First-principles data

IrPdIn (space group C2/m, No. 12) | HSE06 | calculated band gap 0.00 eV
TiNi5Sb (space group P4/mmm) | PET-OMat-S (machine-learned potential) (remark: without LO-TO splitting) | top optical phonon 286 cm-1